Calculated properties

formula; symmetry; case; functional; remark; result; experimental value
V2ZrHf2Se10; C2/m; atomically thin sheet, 1-layer; PBEsol+DMFT; -; "largest long-lived d-shell local moment in the paramagnetic state 1.205 μ_B; largest instantaneous d-shell magnetic moment 2.039 μ_B; ratio of the quasiparticle effective mass to the band mass 1.989"; -
(10-10) ReTaSi surface; P-62m; film 5.9 angstroms in thickness; DFT-HSE06; -; work function φ 4.62 eV; -
HgCu2GeSSe3; Cm; -; DFT-HSE06; -; "calculated largest spacing between adjacent energy levels near the Fermi level 0.619 eV; calculated occupied-unoccupied gap 0.619 eV"; -
AlIn4P3Sb2; I-4m2; -; AM05; -; hole effective mass mh* harmonically averaged over directions 0.087 m_0; -
(100) K5H4F surface; Immm; film 5.9 angstroms in thickness; HISS; -; calculated lowest direct band-gap energy E_dir 3.911 eV; -
PtV3N; C2/m; -; PET-OMat-S (machine-learned potential); without LO-TO splitting; highest Γ-point phonon frequency 640 cm⁻¹; -
Eu2PBr; R-3m; -; PBEsol+SOC; -; calculated Eg 0.00 eV; -
BeCdSe2; I-42d; -; SCAN; -; hole effective mass mh* harmonically averaged over directions 0.418 m_0; -
alpha-vanadia; -; Mn substitutional on vanadium (Mn_V), 1/8 substitution; DFT-PBEsol; -; "calculated largest spacing between adjacent energy levels near the Fermi level 0.960 eV; calculated occupied-unoccupied gap 0.250 eV"; undoped V2O5 (Pmmn): band gap = 2.24 eV (single crystal)
In3NiPt2La3; P31m; -; DFT-HSE06; -; DOS near EF (about ±0.4 eV) 0.544 states/eV per atom; -
Zn2HgS3; P2_1; -; PET-OMat-S (machine-learned potential); -; "Voigt–Reuss–Hill shear modulus 24.39 GPa; E_VRH 64.55 GPa; Poisson's ratio (Voigt–Reuss–Hill average) 0.323; longitudinal sound velocity vl (polycrystalline) 4.191 km/s; shear sound speed (polycrystalline) 2.142 km/s; elastic Debye temperature θD 254.0 K"; -
(100) Zn8Ta surface; I4/mmm; film 4.1 angstroms in thickness; DFT-r2SCAN; -; surface energy 1.21 J/m2; -
(100) In3Zn2 surface; P4/mbm; film 3.6 angstroms in thickness; DFT-r2SCAN; -; surface energy 0.60 J/m2; -
(100) MnP-type rhodium monoarsenide surface; -; film 8.4 angstroms in thickness; DFT-HSE06; -; work function φ 4.94 eV; -
(100) perovskite erbium chromite surface; -; film 5.5 angstroms in thickness; MACE-MPA-0 (machine-learned potential); -; surface energy 1.51 J/m2; -
ScFe2Al4; I4/mmm; Zn substituting for Al, 1 in 16; r2SCAN+rVV10; doubtful: it includes the strain energy of another functional's geometry; substitution energy E_sub 0.22 eV; -